r2SCAN meta-GGA gives H diffusion along the coincidence interface of Ir(111) with O-terminated α-quartz SiO2(0001) (matched at 13:4 surface cells, rotated by 13.9°, SiO2 strained by -0.4% and -0.4%) (remark: this method missed its lab check; an idealized interface) a segregation energy from its most stable site in bulk Ir (negative if bound) of -2.37 eV. RPBE predicts that diffusion of In along the Σ11 (113)[1-10] symmetric tilt GB in fcc Ir (remark: the same calculation in r2SCAN missed its lab check) has a segregation energy from its most stable site in bulk Ir (negative if bound) of -0.46 eV. r2SCAN meta-GGA gives W diffusion along the Si-terminated 3C-SiC(111)/Ir(111) coincidence interface (matched at 4:3 surface cells, rotated by 30°, SiC strained by 1.9% and 1.9%) (remark: this method missed its lab check; an idealized interface) a segregation energy from its most stable site in bulk Ir (negative if bound) of -0.05 eV.